Calculated properties

| Formula | Symmetry | Theory | Remark | Result |
|---|---|---|---|---|
| CsSbO<sub>2</sub> | C2/c, monoclinic | DFT-HSE06 | - | calculated E<sub>g</sub> (direct) 3.41 eV; ρ 4.80 g/cm3; formation energy ΔE<sub>cp</sub> relative to the most competing phases -55 meV per atom |
| WNiPt | Imm2, orthorhombic | DFT-r2SCAN | - | ρ 17.63 g/cm3; formation energy ΔE<sub>cp</sub> relative to the most competing phases 8 meV per atom; cohesion energy 6.31 eV per atom; DOS at E<sub>F</sub> 0.54 per eV per atom |
| RbNbWO6 | Imma | DFT-r2SCAN | without LO-TO splitting | top zone-centre optical mode 957 cm-1 |
| SrInAsO | R3m, rhombohedral | r2SCAN with independent particles and r2SCAN's gap | - | independent-particle electronic dielectric constant 7.31; spread in the absorption edge across light polarizations 1.13 eV |
| Ni<sub>2</sub>Si<sub>5</sub>P<sub>7</sub> | Imm2, orthorhombic | DFT-r2SCAN | - | E<sub>form</sub> -0.3 eV per atom |
| ScPd2Ga | Fm-3m | DFT-r2SCAN | - | ρ 8.55 g/cm3; formation energy ΔE<sub>cp</sub> relative to the most competing phases -12 meV per atom; cohesion energy 4.65 eV per atom; DOS at E<sub>F</sub> 0.47 per eV per atom |
| CaGeP<sub>2</sub>S<sub>6</sub> | Pc, monoclinic | r2SCAN+rVV10 | - | magnetization M 0.0 μ_B/atom |
| VW2B4 | Immm | DFT-r2SCAN | - | E<sub>form</sub> -0.5 eV per atom |